Simulation summary

Crystal & Symmetry & Case & Method & Remark & Isotropic ¹³C hyperfine coupling constant [MHz] & ¹³C anisotropic hyperfine parameter b (A∥ = a + 2b) [MHz] & net spin within the atom's Voronoi cell [electrons] \\
\hline
4H-SiC & P63mc & B on Si's site next to Mg on Si's site, 4H polytype, charge 0, spin 3/2, on the quasi-cubic site of Si and the quasi-cubic site of Si, about C1 symmetry, nucleus: C with 3 Si at 1.85 to 1.87 Å and 1 Mg at 2.15 Å, 3.63 Å from the atom with the most spin & DD-PBE0 on HSE06 geometries & the ground state is unsure & 10.1 & 11.6 & 0.371 \\
carbon & Fd$\bar{3}$m & substitutional vanadium dopant, charge -1, spin 1, about Td symmetry, nucleus: C with 4 C at 1.49 to 1.56 Å, 2.57 Å from the atom with the most spin, mean of 12 alike & DD-PBE0 on HSE06 geometries & - & 18.7 & 1.36 & 0.018 \\